At the HISS + transition-state theory with r2SCAN prefactors level, an O vacancy in amorphous InGaZnO4 (cooled at 270 K/ps) (mean over sites) (remark: a learned potential made the glass; not checked against measurements; leaves out hops that are too fast for the theory, which lowers the mean) shows a log10 k_hop(100 °C) in s⁻¹, minimum-E_m vacancy jump, vacancy charge +2 of 3.4.

According to HISS + transition-state theory with r2SCAN prefactors, a single F-for-O substitution in an amorphous oxide with cation composition In:Ga:Zn = 2:1:3 (site average) (remark: a learned potential made the glass; not checked against measurements; a lower hop is often missed; one hop doesn't show how mobile it is) has a log10(rate/s⁻¹) of the lowest-barrier F hop to a new site, q = +1, T = 100 °C of -13.9, a log10(rate/s⁻¹) of the lowest-barrier F hop to a new site, q = +1, T = 250 °C of -6.3 and a log10(rate/s⁻¹) of the lowest-barrier F hop to a new site, q = +1, T = 400 °C of -2.1.

According to HISS + transition-state theory with r2SCAN prefactors, O vacancy in amorphous In–Ga–Zn–O with a cation ratio In:Ga:Zn of 1:3:2 (site average) (remark: a learned potential made the glass; not checked against measurements; in r2SCAN it would probably ionise first at some sites; a larger cell would probably lower r2SCAN's barrier at some sites) has a log10 k_hop(100 °C) in s⁻¹, minimum-E_m vacancy jump, vacancy charge 0 of -7.8, a log10 k_hop(250 °C) in s⁻¹, minimum-E_m vacancy jump, vacancy charge 0 of -1.6 and a log10 k_hop(400 °C) in s⁻¹, minimum-E_m vacancy jump, vacancy charge 0 of 1.8.

According to r2SCAN + transition-state theory, V_OH defect (one H inside an O vacancy) in a-In-Ga-Mg-O with In:Ga:Mg = 1:1:1 (site average) (remark: a learned potential made the glass; not checked against measurements) has a log10(rate/s⁻¹) at T = 100 °C, hydroxyl formation from H bound to metal, lowest-barrier hop, defect charge +1 of -0.1, a log10(rate/s⁻¹) at T = 250 °C, hydroxyl formation from H bound to metal, lowest-barrier hop, defect charge +1 of 3.7 and a log10(rate/s⁻¹) at T = 400 °C, hydroxyl formation from H bound to metal, lowest-barrier hop, defect charge +1 of 5.9.